DFT results

formula	system	method	remark	result
clean (110) surface of tungsten	reaction LaCp3 → C15H14La* + H* (by C-H scission; LaCp3 = tris(cyclopentadienyl)lanthanum) at a full inhibitor layer of butanethiol (bound by BuSH → C4H9S* + ½ H2; 6.1 per nm²), 1.48 nm² cell, gas at 10 Pa	transition-state theory on rev-vdW-DF2//r2SCAN+rVV10	not checked against measurements; from a constrained structure, not a true saddle; the final products' energy is unknown; the inhibitors move aside, over an unknown barrier; with estimated vibrations	log10 of the net turnover frequency in s⁻¹ at 150 °C, neglecting competing reactions -85.2; log10 of the net turnover frequency in s⁻¹ at 250 °C, neglecting competing reactions -69.4; log10 of the net turnover frequency in s⁻¹ at 350 °C, neglecting competing reactions -58.7
aminated (001) surface of monoclinic HfO2 with bridging NH2 and OH densities of 3.8 and 3.8 nm⁻², respectively	reaction MoO2Cl2 → MoO2Cl(H)* + Cl* (addition of the surface's O-H to its oxo ligand, with what it took from the surface in brackets, in which further bonds part too), 1.06 nm² cell, gas at 10 Pa	transition-state theory on HSE06-D3(BJ)//r2SCAN+rVV10	r2SCAN+rVV10 missed its lab check on sticking probabilities; a lower path may exist; other bonds change too; the product can fall back, so it assumes a further step that takes 1 s; the saddle may be that of another motion; the slab has a lower form; with estimated vibrations	log10 of the net turnover frequency in s⁻¹ at 150 °C, neglecting competing reactions -4.4; log10 of the net turnover frequency in s⁻¹ at 250 °C, neglecting competing reactions -2.9; log10 of the net turnover frequency in s⁻¹ at 350 °C, neglecting competing reactions -2.5; log10 of the net turnover frequency in s⁻¹ at 450 °C, neglecting competing reactions -2.3
methylated amorphous SiO2 (a model of SiOCH), with 2.8 Si-CH3 and 1.4 OH per nm², carrying the product of O-H* + CoCp2 → O-Co(C5H5)* + CpH	reaction Co(C5H5)* + H2 → CoH* + CpH, 1.45 nm² cell, gas at 10 Pa	transition-state theory on optB88-vdW//r2SCAN+rVV10	not checked against measurements; a spin crossing wasn't calculated; one patch of a glass that a learned potential made; the precursor's own reaction is doubtful; the product can fall back, so it assumes a further step that takes 1 s; the slab may have a lower form	log10 of the net turnover frequency in s⁻¹ at 150 °C, neglecting competing reactions -11.9; log10 of the net turnover frequency in s⁻¹ at 250 °C, neglecting competing reactions -11.7; log10 of the net turnover frequency in s⁻¹ at 350 °C, neglecting competing reactions -9.6; log10 of the net turnover frequency in s⁻¹ at 450 °C, neglecting competing reactions -7.4
clean TiN(100)	reaction [C3H3N2]* + Ru(EtCp)2 → EtCp* + [C3H3N2]Ru(EtCp)* (Ru(EtCp)2 = bis(ethylcyclopentadienyl)ruthenium) at a full inhibitor layer of imidazole (bound by imidazole → C3H3N2* + ½ H2; 3.9 per nm²), less one molecule per cell,, 1.78 nm² cell, gas at 10 Pa	transition-state theory on rev-vdW-DF2//r2SCAN+rVV10	not checked against measurements; a lower path may exist; from a constrained structure, not a true saddle; the constraint may raise the top; the product can fall back, so it assumes a further step that takes 1 s; with estimated vibrations	log10 of the net turnover frequency in s⁻¹ at 150 °C, neglecting competing reactions -15.3; log10 of the net turnover frequency in s⁻¹ at 250 °C, neglecting competing reactions -13.9; log10 of the net turnover frequency in s⁻¹ at 350 °C, neglecting competing reactions -13.9